r2SCAN + dilute-defect thermodynamics predicts that tetragonal Al3 Hf1 in I4/mmm, #139 (tetragonal D0_22, Hf excess of 0.2 at.%) (remark: this method missed its lab check on diffusion in compounds) has a c-axis effective activation energy for diffusion mediated by Al vacancies at 300 °C, E_f + Em of 3.17 eV, an effective activation energy for diffusion along c via the Al antisite-vacancy pair at 300 °C (formation + migration) of 10.66 eV, an effective activation energy for diffusion along c via the Hf antisite-vacancy pair at 300 °C (formation + migration) of 3.37 eV and a c-axis effective activation energy for diffusion mediated by Al interstitials at 300 °C, E_f + Em of 2.60 eV.